- In1 S1 Sc3 (space group Pnma, orthorhombic): r²SCAN resistivity × MFP, worst axis 123 ×10⁻¹⁶ Ω m²
- Ga6 Ta1 V5 (space group P2/m, monoclinic): r²SCAN resistivity × MFP, worst axis 24.1 ×10⁻¹⁶ Ω m²
- eta2-CuAl: r²SCAN resistivity × MFP, worst axis 16.2 ×10⁻¹⁶ Ω m²
- Ga1 Pd3 Si4 Y2 (space group P-4m2, tetragonal): r²SCAN resistivity × MFP, worst axis 26.0 ×10⁻¹⁶ Ω m²
- Ca3RhZn2 (space group Pnma): r²SCAN resistivity × MFP, worst axis 49.5 ×10⁻¹⁶ Ω m²
- Ir1 Sc1 Sn2 (space group Cmcm, orthorhombic): r²SCAN resistivity × MFP, worst axis 31.2 ×10⁻¹⁶ Ω m²
- La5 Se7 (space group C2/m, monoclinic): r2SCAN+rVV10 resistivity × MFP, worst axis 284 ×10⁻¹⁶ Ω m²
- Sc3ZnAl (space group Cmcm): r²SCAN resistivity × MFP, worst axis 35.3 ×10⁻¹⁶ Ω m², degree of spin polarization of the current 8 %
- Sr2PtGe (space group P21/m): r²SCAN resistivity × MFP, worst axis 193 ×10⁻¹⁶ Ω m²
- C1 Zr2 (space group R-3m, rhombohedral): r²SCAN resistivity × MFP, worst axis 25.6 ×10⁻¹⁶ Ω m²
- ordered Mg1.5Zn3.5Cu (space group R-3m, rhombohedral): r²SCAN resistivity × MFP, worst axis 18.8 ×10⁻¹⁶ Ω m²
- Cu1 Rh2 Zr3 (space group Cmmm, orthorhombic): r²SCAN resistivity × MFP, worst axis 14.7 ×10⁻¹⁶ Ω m²
- h-ZrRuP (space group P-62m): r²SCAN resistivity × MFP, worst axis 33.3 ×10⁻¹⁶ Ω m²
- Al1 Hf5 Ru4 (space group P4/mmm, tetragonal): r²SCAN resistivity × MFP, worst axis 24.8 ×10⁻¹⁶ Ω m²
- Cu4 Ho3 Si4 (space group Immm, orthorhombic): r²SCAN resistivity × MFP, worst axis 49.1 ×10⁻¹⁶ Ω m²
- Ca2 Ga3 Ge1 Pd4 (space group P-4m2, tetragonal): r²SCAN resistivity × MFP, worst axis 24.5 ×10⁻¹⁶ Ω m²
- B4 Ca1 Ir4 (space group P42/nmc, tetragonal): r²SCAN resistivity × MFP, worst axis 21.7 ×10⁻¹⁶ Ω m²
- Sb1 Zr2 (space group I4/mmm, tetragonal): r²SCAN resistivity × MFP, worst axis 31.2 ×10⁻¹⁶ Ω m²
- SrAuAl3 (space group I4mm): r²SCAN resistivity × MFP, worst axis 16.0 ×10⁻¹⁶ Ω m²
- Cu4 In2 Mg1 Mn1 (space group P4/mmm, tetragonal): r²SCAN resistivity × MFP, worst axis 14.9 ×10⁻¹⁶ Ω m², degree of spin polarization of the current 48 %
- AcNiZn (space group P-6m2): r²SCAN resistivity × MFP, worst axis 17.2 ×10⁻¹⁶ Ω m²
- Ag2 Ba3 Ga9 (space group Immm, orthorhombic): r²SCAN resistivity × MFP, worst axis 35.1 ×10⁻¹⁶ Ω m²
- Bi1 P3 S2 Y6 (space group C2/m, monoclinic): r²SCAN resistivity × MFP, worst axis 26.9 ×10⁻¹⁶ Ω m²
- Ni2 Sc3 Si2 (space group Pbcm, orthorhombic): r²SCAN resistivity × MFP, worst axis 26.2 ×10⁻¹⁶ Ω m²